First-principles data

Mn$_{3}$Fe$_{2}$ (R-3m, rhombohedral) by r2SCAN -> width of hyperbolic range 0.00 eV, mean interband ε2 from 800 to 2500 nm 41
InCrF$_{3}$ (P-1, triclinic) by r2SCAN+U+rVV10 -> calculated band gap 1.32 eV